DFT-PBEsol gives bcc W asymmetric Σ75 (3 -4 0)/(2 -11 10) GB, 52.2° misorientation, with interstitial C (position 43 in the MLIP stability order of 135 sites (most stable = 1), coverage of 0.66 solute atoms per nm²) (remark: not checked against measurements) a segregation energy E_seg, referenced to the lowest-energy site in bulk W (negative means segregation is favorable) of -1.68 eV.